Simulation summary

Crystal & Space group & System & Method & Remark & Result & lab value \\
\hline
SrCa$_4$CdTe$_6$ & C2/m & - & HSE06 & - & formation energy from the elements -1.60 eV/atom & - \\
A15 Nb$_3$Rh & - & - & LAK & - & average DOS within approximately ±0.4 eV of the Fermi level 0.780 states/eV per atom & - \\
KAlGeO4 & I-4 & - & PBEsol & - & conduction-band effective mass 0.48 m_0 & - \\
SrCa3O4 & Pm-3m & +1% biaxial strain in the (001) plane & r2SCAN+D3(BJ)-ATM & - & lowest q = 0 optical phonon frequency ν$_{opt}$ (minus sign if imaginary) 148.9 cm-1; mean electronic dielectric constant ε$_∞$ 3.526; directionally averaged long-wavelength refractive index 1.878; double refraction (n$_e$ − n$_o$) 0.003 & - \\
Ga$_3$AlP$_2$Sb$_2$ & P3m1 & - & HSE06 & - & formation energy from the elements -0.30 eV/atom & - \\
Mg$_3$Cd$_2$HgS$_6$ & P3m1 & - & MVS & - & hole effective mass m$_h$* harmonically averaged over directions 0.621 m_0 & - \\
Pt$_3$CuAl$_2$ & P3m1 & biaxially strained by +1.2% in the (0001) plane & rMS-RPBEl & - & mean atomic volume 14.8 Å^3/atom & - \\
Cd$_3$In$_3$P$_3$Se$_2$S & Cm & at a pressure of 0.5 GPa & PBEsol & without LO-TO splitting & highest optical phonon frequency at Γ 343 cm-1 & - \\
NaLi$_2$Nb$_3$O$_6$ & Cm & - & PBEsol & - & calculated bandgap 1.61 eV & - \\
hafnium monosilicide & Fm$\bar{3}$m & - & r2SCAN & - & theoretical density 8.987 g cm⁻³; mean nearest-neighbour distance 2.672 Å; a-axis lattice constant 5.345 Å; mean distance between the silicon site and the 6 closest atoms 2.672 Å & HfSi (FeB type, Pnma): density = 10.27 g/cm³ \\
BaSrCa$_2$O$_4$ & Cmmm & - & MACE-MPA-0 (machine-learned potential) & - & formation energy from the elements -2.79 eV/atom & - \\
TaSiGe & P3212 & - & LDA & - & formation energy from the elements -0.42 eV/atom & - \\
HfMoSe4 & #12 & - & r2SCAN+rVV10 & - & formation energy from the elements -0.97 eV/atom & - \\
Ge$_3$HfO$_8$ & Cmmm & - & r2SCAN & without LO-TO splitting & highest optical phonon frequency at Γ 852 cm-1 & - \\
SnSTe & P6$_3$mc & -1% axial strain in the [1$\bar{1}$00] direction & HSE06+D3(BJ) & - & average DOS within approximately ±0.2 eV of the Fermi level 0.105 states/eV per atom; strain-induced change in total energy 0.545 meV per atom; uniaxial normal stress (compression negative) -0.681 GPa & - \\
Al2PAs & P-4m2 & -2% biaxial strain in the (110) plane & PBEsol & - & strain-induced change in total energy 6.627 meV per atom; ⟨σ$_∥$⟩ (tension positive) -2.493 GPa & - \\
BaLaCu$_4$ & P6/mmm & - & PBEsol & - & single-crystal elastic constant C44 18.38 GPa; direction-averaged ω$_p$ 4.018 eV; basal-plane Drude plasma energy ħω_p 4.565 eV; intraband plasma frequency ω$_p$ (E ∥ c) 2.599 eV; mean ρ$_0$ × λ over crystal directions 16.33 10⁻¹⁶ Ω m²; bulk resistivity × MFP, basal plane 13.41 10⁻¹⁶ Ω m² & - \\
ordered Sn$_{0.5}$Ge$_{0.5}$Se & Cm & - & LDA & doubtful: it includes the strain energy of another functional's geometry & formation energy from the elements -0.33 eV/atom & - \\
ScInGa2N4 & R-3m & +1.2% biaxial strain in the (0001) plane & PBEsol & - & mean atomic volume 10.8 Å^3/atom & - \\
Hf$_3$TaC$_4$ & Pmmm & - & PET-OMAD-S (machine-learned potential) & - & formation energy from the elements -0.97 eV/atom & - \\
LiVTe2 & P63/mmc & +2% biaxial strain in the (0001) plane & HSE06 & - & mean atomic volume 21.6 Å^3/atom & - \\
TaMo2Ga & P4/mmm & - & r2SCAN & - & theoretical density 11.51 g cm⁻³; mean nearest-neighbour distance 2.686 Å; a-axis lattice constant 3.340 Å; unit-cell edge length c 5.724 Å; mean distance between the molybdenum site and the 14 closest atoms 2.943 Å & - \\
CdSnO3 & R3c & - & r2SCAN & - & mean atomic volume 12.4 Å^3/atom & - \\
KTlS & P21/m & - & revPBE0 & - & calculated min. direct gap 3.217 eV; VRH shear modulus G 8.12 GPa; Hill-averaged Young's modulus 20.45 GPa; ν$_H$ 0.260; aggregate compressional wave velocity V$_P$ 2.365 km/s; speed of sound (shear waves, polycrystal) 1.347 km/s & - \\